Computed values

* AlB2-type ZrB2 [P6/mmm]: r²SCAN mean surface energy of the equilibrium morphology 3.08 J m-2, Wulff shape flatness 1, degree of elongation of the equilibrium particle shape 1, sphericity of the Wulff shape 0.94, ΔE$_f$ (5 nm particle) -0.811 eV/atom
* CaScAs [I4/mmm]: GGA-PBEsol mean surface energy of the equilibrium morphology 0.78 J m-2, proportion of the equilibrium particle surface occupied by the dominant facet type 43 %, Wulff shape flatness 1.696, degree of elongation of the equilibrium particle shape 1, sphericity of the Wulff shape 0.87, ΔE$_f$ (5 nm particle) -0.843 eV/atom